Simulation summary

1. NaLiTaNbS6 in R3, #146: PBEsol (remark: doubtful: the cell and its end members may not have kept one structure) energy of mixing from Li2TaNbS6 and Na2TaNbS6 in the R3 structure 12.16 meV/atom